{"formula": "ordered GaP₀.₈As₀.₂(100) surface", "sg": "#119", "case": "thickness t = 7.8 Å", "xc": "r2SCAN meta-GGA", "E_vac − E_CBM [eV]": 4.06}
{"formula": "MgAg2SiSSe3", "sg": "Cm", "case": "(010) surface, 16.2 Å film", "xc": "DFT (PBEsol)", "E_vac − E_CBM [eV]": 4.43}
{"formula": "SrP₂(001) surface", "sg": "#14", "case": "thickness t = 5.9 Å", "xc": "DFT-LDA", "E_vac − E_CBM [eV]": 3.40}
{"formula": "ZrHgS₂(100) surface", "sg": "#15", "case": "thickness t = 6.2 Å", "xc": "DFT (PBEsol)", "E_vac − E_CBM [eV]": 4.57}
{"formula": "InSnSe₃", "sg": "#162", "case": "isolated sheet, 2 monolayers", "xc": "rVV10", "E_vac − E_CBM [eV]": 5.44}
{"formula": "MoTe₂", "case": "isolated sheet", "xc": "HSE06 hybrid DFT", "E_vac − E_CBM [eV]": 3.65}
{"formula": "LaAt₃", "case": "isolated sheet", "xc": "HSE06 hybrid DFT", "E_vac − E_CBM [eV]": 3.41}
{"formula": "ZrTeS₄", "sg": "#10", "case": "isolated sheet, 1 layer thick", "xc": "rVV10", "E_vac − E_CBM [eV]": 4.98}
{"formula": "MgTe", "sg": "#166", "case": "isolated sheet, 4 monolayers", "xc": "r²SCAN+D4", "E_vac − E_CBM [eV]": 3.10}
{"formula": "BaSiTe₃(100) surface", "sg": "#2", "case": "thickness t = 22.6 Å", "xc": "SCAN+rVV10", "E_vac − E_CBM [eV]": 3.43}
{"formula": "PbBi₂S₄", "sg": "#166", "case": "isolated sheet, 2 monolayers", "xc": "BEEF-vdW", "E_vac − E_CBM [eV]": 5.51}
{"formula": "Pb₄SnSTe₄(010) surface", "sg": "#8", "case": "thickness t = 9.1 Å", "xc": "HSE03", "E_vac − E_CBM [eV]": 3.70}